According to r²SCAN+rVV10, a shorted metal-ferroelectric-metal structure of Pca2_1 Hf0.5Zr0.5O2(001) with Mo(110) as top and bottom electrodes (8 cation planes thick, ordered alloy, bcc Mo strained to fit the film, abrupt single-domain model, polarization counted from cubic fluorite, with 1/2 O removed and 1/2 N added for each outermost cation at its top interface, polarized away from the top interface) (remark: not checked against measurements) has a zero-field out-of-plane polarisation of the structure at the film centre, referenced to the cubic fluorite phase of 54.8 μC/cm², an electric displacement field at the center of the film of 54.6 μC/cm², a perpendicular strain ε_⊥ at the centre of the film, measured from bulk with the same in-plane lattice of 0.0 % and a mean bulk cation–anion polar displacement along the out-of-plane direction of 0.29 angstrom. According to r²SCAN+rVV10, a zero-bias junction of FE Hf0.5Zr0.5O2(001) (Pca2_1) with Ti-terminated TiN(111) on both sides (8-cation-layer single-domain film, chemically ordered alloy, rock-salt TiN electrodes strained to match it, abrupt interfaces, polarization relative to cubic fluorite, O-enriched top interface (1/6 atom added per outermost cation), polarized toward the top electrode) (remark: not checked against measurements) has a zero-field out-of-plane polarisation of the structure at the film centre, referenced to the cubic fluorite phase of 53.1 μC/cm², a perpendicular strain ε_⊥ at the centre of the film, measured from bulk with the same in-plane lattice of 0.1 % and a mean bulk cation–anion polar displacement along the out-of-plane direction of 0.29 angstrom. According to r²SCAN+rVV10, a zero-bias junction of FE ZrO2(001) (Pca2_1) with W-terminated WN(0001) on both sides (sharp-interface monodomain model, 8 cation planes, WN (NiAs prototype) strained to the film's in-plane cell, cubic fluorite reference for P) (remark: not checked against measurements; the electrode is strained by up to 6.8%) has a zero-field out-of-plane polarisation of the structure at the film centre, referenced to the cubic fluorite phase of 55.0 μC/cm², an electric displacement field at the center of the film of 55.0 μC/cm² and a perpendicular strain ε_⊥ at the centre of the film, measured from bulk with the same in-plane lattice of -0.2 %. According to r²SCAN+rVV10, tetragonal (P4mm) PbTiO3(001) sandwiched between short-circuited Pt(001) electrodes (17 cation planes thick, ending in TiO2, fcc Pt strained to fit the film, abrupt single-domain model, with Hf in place of all the outermost cations at its top interface, polarized away from the top interface) (remark: not checked against measurements) has an out-of-plane polarisation P_⊥ (film-centre structure, zero field) of 91.9 μC/cm², an electric displacement field at the center of the film of 91.8 μC/cm², a perpendicular strain ε_⊥ at the centre of the film, measured from bulk with the same in-plane lattice of 0.1 % and a mean bulk cation–anion polar displacement along the out-of-plane direction of 0.41 angstrom. According to r²SCAN+rVV10, a shorted capacitor of polar (Pca21) Hf0.5Zr0.5O2 (001) between W(110) electrodes (8 cation planes thick, ordered alloy, bcc W strained to fit the film, abrupt single-domain model, polarization counted from cubic fluorite, with La in place of all the outermost cations and 1/2 O removed for each outermost cation at its top interface, polarized toward the top interface) (remark: not checked against measurements) has a zero-field out-of-plane polarisation of the structure at the film centre, referenced to the cubic fluorite phase of 54.2 μC/cm², an electric displacement field at the center of the film of 54.3 μC/cm², a perpendicular strain ε_⊥ at the centre of the film, measured from bulk with the same in-plane lattice of 0.1 % and a mean bulk cation–anion polar displacement along the out-of-plane direction of 0.29 angstrom. At the r²SCAN+rVV10 level, a short-circuited metal-ferroelectric-metal capacitor of P4mm PbTiO3(001) with RuO2-terminated SrRuO3(001) as the metal (t_FE = 17 cation layers, PbO-terminated, film strain ε_xx = ε_yy = -3%, cubic perovskite SrRuO3 strained to the FE lattice, sharp interfaces, single domain) (remark: not checked against measurements; carriers spilled into the film in r2SCAN+rVV10, so barriers and fields reflect a pinned band edge, not the interface) shows an out-of-plane polarisation P_⊥ (film-centre structure, zero field) of 105.7 μC/cm².